DFT results

Nb$_{2}$O$_{8}$TaV (Cmm2), biaxially strained by -1.5% in the (001) plane
functional: GGA-PBEsol
magnetic moment: 0.3 μB per atom

In$_{2}$Ni$_{3}$Sn$_{2}$ (C2/m)
functional: GGA-PBEsol
volume: 17 Å3/atom

B$_{2}$PrV (Pnma)
functional: GGA-PBE
a: 5.597 angstrom
b-axis lattice constant: 4.195 angstrom
lattice parameter c: 10.56 angstrom

Mo5B2Si (I4/mcm), at 5 GPa
functional: vdW-DF2
electronic DOS in a window of about ±0.4 eV centered on the Fermi energy: 0.630 states/eV per atom

AlB5As6 (Amm2)
functional: LDA
volume: 18 Å3/atom

Ge$_{7}$Si (P3m1), -3% uniaxial deformation along [0001]
functional: PBE0
remark: doubtful: the step to a band edge, which was taken from another method's bands, may not hold here
calculated band gap E$_{g}$: 0.7 eV

AlB$_{3}$N$_{3}$P (Pmm2)
functional: GFN1-xTB (tight binding)
remark: without LO-TO splitting
highest optical phonon frequency at Γ: 1194 cm⁻¹

AlAs$_{3}$In$_{2}$SbTi (Cm)
functional: MACE-MPA-0 (machine-learned potential)
frequency of the lowest Γ-point optical mode (negative values denote imaginary frequencies): 36.30 cm⁻¹